Within RPBE//rev-vdW-DF2, the reaction RhF6* + H* → RhF5* + HF* on Rh(111) precovered with 9.9 H per nm² (1.01 nm² cell) (remark: the barrier may be too low, as DFT didn't follow the whole path; DFT didn't follow the whole path) is found to have an activation barrier from reactants adsorbed at infinite separation of 0.78 eV.